Calculations on an O atom (bonded to 2 In and 1 Zn; 3.41 Å from the defect) at an O vacancy holding one H (charge -1; as H on metal; the missing O was bonded to 1 In, 1 Ga and 1 Zn; nearest metals In at 1.5 Å, Ga at 1.7 Å, Zn at 1.9 Å, Zn at 3.4 Å and Zn at 3.4 Å) in low-density non-crystalline InGaZnO$_{4}$ (mass density 5.24 g/cm³) with r2SCAN (remark: not checked against measurements; a learned potential made the glass; metals trap two of the electrons, and in HSE06 such forms are almost never as stable as charge +1; without the cell's charged background, about 0.2 eV higher per unit of positive charge; with the core hole its sign may differ) yield a ΔE$_{B}$(O 1s, initial state) with respect to the pristine-film O average of -0.36 eV and an O 1s binding energy shift in the initial-state approximation, relative to the same atom without the defect of -0.10 eV.